Computed values

## h-BN-like bulk AlN (layers kept flat) with 6.25% of the cations replaced by Zn and 2.08% of the N atoms removed for charge compensation, zero pressure, one Al45Zn3N47 SQS
r2SCAN+rVV10 results
cell volume per cation: 19.66 Å^3
axial ratio c/a: 1.256

## Mo (110), bare, reaction Mo(NtBu)2(NMe2)2 → Mo(NtBu)(NMe2)2* + NtBu* (Mo(NtBu)2(NMe2)2 = bis(tert-butylimido)bis(dimethylamido)molybdenum) at a full inhibitor layer of butylphosphonic acid (bound by BuPO3H2 → PC4H10O3* + ½ H2; 5.9 per nm²), less one molecule per cell,, in-plane cell area 1.54 nm², pressure of the gas 10 Pa
transition-state theory on r2SCAN+rVV10 results
remark: not checked against measurements; a structure isn't fully relaxed; a surface atom is drawn up, over an unknown barrier; from a constrained structure, not a true saddle; its electronic state is in doubt; the final products' energy is unknown; the reference layer relaxed to a lower form; with estimated vibrations
base-10 logarithm of the per-site net rate in s⁻¹ at 150 °C, assuming no competing reactions: -90.2
base-10 logarithm of the per-site net rate in s⁻¹ at 250 °C, assuming no competing reactions: -74.2
base-10 logarithm of the per-site net rate in s⁻¹ at 350 °C, assuming no competing reactions: -63.3